Computed values

Measurements on Bi2Se3 (tetradymite, R-3m) find a band gap of 0.27 eV (298 K). r2SCAN+D4 predicts that cubic bismuth selenide Bi2Se3 [Fd-3m] has a calculated minimum direct band gap of 0.91 eV.
PBEsol+DMFT at 600 K with a fixed double counting predicts that cubic titanium chromium oxide Ti3CrO [Pm-3m] has a magnetic-ion contribution to the states at the poorer edge of the DMFT gap (0 if there is no gap or a wide band sets it) of 0.00 %.
DFT-r2SCAN predicts that the (111) face of orthorhombic Th2Fe2In intermetallic [Cmmm] has a work function Φ of 3.61 eV.
r2SCAN+rVV10 predicts that triclinic ZnCO3·5H2O [P-1] has a net spin moment of 0.00 μB/atom.
GW (G₀W₀@r2SCAN) gives Tm3ScS6 [Ia-3] (start: r²SCAN) (remark: 4f levels left out) a calculated bandgap energy of 3.69 eV.
DFT-r2SCAN predicts that trigonal cobalt indium silicide Co2In2Si3 [P-3m1] has an E_form of -0.27 eV/atom.
DD-RSH-CAM with spin-orbit coupling predicts that cubic magnesium selenide MgSe [F-43m] has a calculated difference between the lowest direct and fundamental band gaps (E_dir − E_g) in DD-RSH-CAM of 0.00 eV.
r2SCAN+rVV10 gives monoclinic AuRhGe2S6 [Pm] a net spin moment of 0.00 μB/atom.
r2SCAN+rVV10 gives SnGe2Sb [Imma] a V/N of 28.8 A^3/atom.
r2SCAN+rVV10 predicts that trigonal bismuth telluride Bi4Te5 [P-3m1] has a V/N of 35.1 A^3/atom.
r2SCAN+rVV10 gives monoclinic niobium ruthenium selenide NbRuSe4 [P2/m] (remark: the magnetic order is undecided) a net spin moment of 0.00 μB/atom.
DFT-r2SCAN gives monoclinic copper gallium oxide CuGa5O8 [P2_1/m] (without spin polarization) a calculated minimum direct band gap of 1.56 eV.
DFT-r2SCAN gives YFeCo [Imma] a highest magnetic moment on any atom of 2.71 Bohr magnetons, a spontaneous magnetization of 0.75 T, an absolute value of the spin polarization at E_F of 40 % and an energy change from FM to the most stable non-FM ordering of 113 meV per magnetic atom.
DFT-r2SCAN predicts that Ca10Ti3O16 [R-3m] (no spin) has a density ρ of 3.35 g/cm³ and a cohesive energy E_c of 6.08 eV/atom.
r2SCAN+rVV10 gives Ga2Sn2O5 [P2/c] an E_form of -1.80 eV/atom.
DFT-HSE06 predicts that monoclinic calcium vanadium oxide CaV3O8 [C2/m] has an E_form of -2.65 eV/atom.
DFT-r2SCAN gives rhombohedral CoNi4 intermetallic [R-3m] a density ρ of 9.24 g/cm³, a decomposition energy (negative if stable) of 14 meV per atom, a cohesive energy E_c of 4.66 eV/atom and a N(E_F) of 1.17 per eV per atom.
When Co0.5Ni0.5 (alloy, Fm-3m) is measured, the saturation moment per atom is 1.14 μB. When CoNi (Fm-3m) is measured, the ordered moment is 1.8 μB (for Co, neutron diffraction). DFT-r2SCAN gives CoNi [P-6m2] a highest magnetic moment on any atom of 1.96 Bohr magnetons, a spontaneous magnetization of 1.40 T, an absolute value of the spin polarization at E_F of 71 % and an energy change from FM to the most stable non-FM ordering of 18 meV per magnetic atom.
r2SCAN+U+rVV10, by a search for non-collinear orders predicts that tetragonal Fe3S2I5 [I-4] has a net magnetisation with non-collinear spins allowed of 0.00 μB per formula unit.
DFT-r2SCAN gives orthorhombic HfCrSn2 intermetallic [Pmmm] a net spin moment of 0.00 μB/atom.
DFT-r2SCAN gives tetragonal Hf2Ti3Co2Pd13 intermetallic [P4/mmm] (remark: the magnetic order is undecided) a highest magnetic moment on any atom of 1.66 Bohr magnetons, a spontaneous magnetization of 0.00 T, an absolute value of the spin polarization at E_F of 0.00 % and an energy change from FM to the most stable non-FM ordering of -1 meV per magnetic atom.
DFT-r2SCAN gives an orthorhombic rubidium fluoride RbF(131) slab [Cmcm] (remark: perhaps lowered by a distortion) a surface energy γ of 0.27 J m⁻².
DFT-r2SCAN predicts that the (310) surface of MnBe [Pm-3m] has a surface energy γ of 2.46 J m⁻².
r2SCAN+U gives monoclinic MnFe3O2(PO4)2 [P2_1/c] a V/N of 11.3 A^3/atom.